{"compound": "Si vacancy with added H near the interface of SiO2 on Si(001) (model 3)", "system": "3.4 Å deep in Si, measured from interface 1", "method": "HSE06", "remark": "one site in one model; a nearby site is lower; a lower state of another sort isn't counted; includes a wider rearrangement of the stack; its rebonding leaves an atom further out short of a bond; not checked against measurements", "E_bind w.r.t. interstitial H lying 8.3 Å into the Si (mid-gap Fermi energy in Si, positive for exothermic binding) [eV]": 2.05}
{"compound": "tantalum (Ta)", "space_group": "Im-3m", "system": "unsupported nanowire of diameter 2.04 nm with its axis along [100], made, 60 atoms per unit cell, T = 300 K, transport along the wire axis", "method": "r²SCAN", "remark": "not checked against measurements", "ballistic conductance Gb [G₀]": 55.2, "ballistic Landauer conductance per cross-sectional area G/A [×10¹⁵ S/m²]": 1.30, "area-normalized ballistic conductance relative to bulk": 0.740, "conductivity ratio σ/σ_bulk assuming equal, constant relaxation times": 0.572}
{"compound": "AlInP2", "space_group": "P-4m2", "system": "Au incorporated on the In sublattice (AuIn)", "method": "DD-RSH-CAM", "remark": "spin-orbit coupling matters here, and is left out; less sure for a partly filled d or f shell", "donor level (+/0) above Ev [eV]": 0.30, "donor level (+/0) below Ec [eV]": 2.07, "acceptor level (0/-) above Ev [eV]": 0.70, "acceptor level (0/-) below Ec [eV]": 1.68, "double acceptor level (-/2-) above Ev [eV]": 1.30, "double acceptor level (-/2-) below Ec [eV]": 1.08}
{"compound": "cyclo[CCHCHCHCHCH]* → cyclo[CCCHCHCHCH]* + H* on Rh(100)", "method": "harmonic transition-state theory on optB88-vdW//rev-vdW-DF2", "remark": "the same calculation in rev-vdW-DF2 missed its lab check on barriers", "log10 of the forward rate constant in s⁻¹ at 200 °C": 9.2, "log10 of the forward rate constant in s⁻¹ at 300 °C": 9.9, "log10 of the forward rate constant in s⁻¹ at 400 °C": 10.5, "base-10 logarithm of the per-site reverse rate constant in s⁻¹ at 300 °C and unit coverages": 7.9}
{"compound": "clean (101) face of TiO2 in the anatase structure", "system": "C atom (bonded to 3 H and C; one of 2 alike) of intact adsorbed acetylacetone (enol), at a coverage of 0.86/nm²", "method": "r²SCAN ΔSCF on r²SCAN+rVV10 geometries", "remark": "not checked against measurements", "carbon 1s core-level shift relative to C bonded to 3 H and C in acetylacetone vapour, averaged over 2 such atoms [eV]": -0.24, "initial-state part of the C 1s shift (relative to C bonded to 3 H and C in gaseous Hacac, a mean over 2 such atoms) [eV]": 0.91, "final-state (screening) part of the C 1s shift (relative to C bonded to 3 H and C in gaseous Hacac, a mean over 2 such atoms) [eV]": -1.15}
{"compound": "bare (110)-oriented copper surface", "system": "ordered monolayer of the thiol C18H38S (R-SH → RS* + ½ H2, R = octadecyl), coverage 4.46 molecules nm⁻², 2 per surface cell", "method": "r²SCAN+rVV10 on rev-vdW-DF2 geometries", "remark": "not checked against measurements", "work function of the surface without the monolayer [eV]": 4.55}
{"compound": "CdMg3Te4", "space_group": "P-43m", "system": "Ru incorporated on the Mg sublattice (RuMg), ordered phase of the alloy", "method": "r²SCAN+rVV10 with HSE06 band edges", "upper limit of the stable charge-state range [e]": 2, "minimum stable charge q_min [e]": -1}
{"compound": "clean Si(001)-2×1", "system": "band of the bend of SiH bonded to three Si (the higher in wavenumber of 2 such; one mode per cell) at the reacting site after the step BH3(g) → BH2* + H* (at the two atoms of one dimer (bare Si and bare Si)), 2.4 nm² cell", "method": "r²SCAN+rVV10", "remark": "not checked against measurements; the product may have lower forms", "per-cell infrared absorption intensity for light polarized normal to the surface [km/mol]": 0.0}
{"compound": "gaseous GeH(OH)2", "system": "name: hydridodihydroxogermanium", "method": "binary-encounter-Bethe (BEB) theory on G0W0 levels//ωB97X-D3(BJ)", "remark": "not checked against measurements", "electron-impact ionisation rate coefficient for Maxwellian electrons at kT = 2 eV [m³/s]": 2.1e-16, "electron-impact ionisation rate coefficient for Maxwellian electrons at kT = 3 eV [m³/s]": 1.6e-15, "electron-impact ionisation rate coefficient for Maxwellian electrons at kT = 5 eV [m³/s]": 1e-14, "electron-impact ionisation rate coefficient for Maxwellian electrons at kT = 10 eV [m³/s]": 5.2e-14}
{"compound": "Al_1 on Ir(110)", "method": "r²SCAN+rVV10", "remark": "this method missed its lab check on metal adatoms; the program warned about an electronic state; the slab's magnetism may be an artefact", "adsorption energy referenced to the isolated gas-phase atom (negative if bound) [eV]": -5.774}
{"compound": "Li-substituted CdTe (F-43m, 3.12% Li occupancy on the Cd site, 4.5×10²⁰ cm⁻³)", "system": "without spin-orbit coupling, r2SCAN+rVV10 cell size and shape kept as before doping, periodically spaced neutral dopants", "method": "HSE06 on r²SCAN geometries", "remark": "this method missed its lab check", "theoretical band gap change of the undoped host at the same hole concentration in a jellium background [eV]": 0.000, "increase in the optical gap ΔEg,opt (undoped host, equal hole density in jellium) [eV]": 0.265, "optical effective mass of the undoped host with the same number of holes in a jellium background [m_e]": 0.591, "unscreened plasma energy of the undoped host at the same hole concentration with a jellium background [eV]": 1.03}
{"compound": "α-alumina", "space_group": "R-3c", "system": "Li incorporated on the Al sublattice (LiAl), N↑ − N↓ equivalent to 1 μB at q = -1 and 0 μB at q = -2", "method": "HSE06", "remark": "such values missed their lab check", "Franck–Condon relaxation energy in charge state -1 after a vertical transition from charge state -2 [eV]": 1.01, "Huang–Rhys factor in charge state -1, starting from the geometry of charge state -2": 14, "accepting-mode phonon energy ħΩ for charge state -1, along the -1/-2 configuration coordinate [meV]": 58, "Franck–Condon relaxation energy in charge state -2 after a vertical transition from charge state -1 [eV]": 1.51, "Huang–Rhys factor in charge state -2, starting from the geometry of charge state -1": 21, "accepting-mode phonon energy ħΩ for charge state -2, along the -1/-2 configuration coordinate [meV]": 66}
{"compound": "free-standing (100) slab of nonpolar orthorhombic (Pbcn) ZrO2 with 6 cation layers", "system": "Miller indices referred to a 5.0 × 5.6 × 5.2 Å cell, clean surface", "method": "HSE06 on r²SCAN+rVV10 geometries", "remark": "not checked against measurements; the Pbcn crystal isn't quite a minimum; it may have no barrier to the lower form; only metastable", "magnitude of the vacuum-level offset between the two faces [eV]": 0.03}
{"compound": "H3O⁺-assisted hydrolysis of Y(OH)F(H2O)–OY(OH)2(H2O) (a cluster mimicking Y2O3) at the Y–O bond in water", "system": "hydrolysis reaction, 3 additional explicit waters, etchant concentration 1 mol/L", "method": "r²SCAN-D4/SMD//B3LYP-D4", "remark": "this method missed its lab check; the change with temperature is unreliable; the metal has fewer neighbors than in many solids, so may react far more easily than its film; the metal may hold too few waters; ωB97M-V's barriers on metals are below measured ones; forms with a further bridge, which can be much lower, were left out", "log10(k_Eyring/s⁻¹) per bond at 80 °C with 1 mol/L etchant": 6.3, "log10(k_Eyring/s⁻¹) per bond at 160 °C with 1 mol/L etchant": 7.2}
{"compound": "Mg_ad on free-standing ML 2H-MoTe2", "method": "r²SCAN+rVV10", "remark": "not checked against measurements", "binding energy of the free neutral atom to the sheet (positive if bound) [eV]": 0.35}
{"compound": "non-crystalline In-Zn oxide of metal composition In:Zn = 2:1", "system": "O atom (bonded to 4 In; 3.41 Å from the defect) at an O vacancy holding two H (charge 0; as two H on metals; the missing O was bonded to 4 In; nearest metals In at 1.9 Å, In at 2.1 Å, In at 2.4 Å, In at 2.6 Å and In at 3.4 Å)", "method": "LAK on r²SCAN geometries", "remark": "such values missed their lab check; a learned potential made the glass", "C_Q(¹⁷O) [MHz]": -1.93}